Computed values

SrZrN2 (space group P4/nmm); SCAN+rVV10; cell volume per atom: 17 Å³ per atom
Re2S3Se (space group Pm); r2SCAN+D3(BJ); cell volume per atom: 18 Å³ per atom
BaSr2Zn (space group P4/mmm); OFR2; ΔE_f: -0.1 eV per atom
YScGa2N4 (space group P4mm); HSE06 hybrid DFT; minimum optical phonon frequency ω_min at the Γ point (imaginary modes negative): -243.1 cm^-1
Ca2HfZrP4 (space group P2/m); DFT (PBEsol); ΔE_f: -1.3 eV per atom
RuSi2Al6 (space group P-62m); rev-vdW-DF2; calculated VBM–CBM gap: 0.0 eV
TiIr2 (space group Cmmm); DFT (PBEsol) (remark: without LO-TO splitting); top zone-centre optical mode: 312 cm^-1
Ta3Ga (space group Pm-3n); SevenNet-0 (machine-learned potential) (remark: without LO-TO splitting); top zone-centre optical mode: 206 cm^-1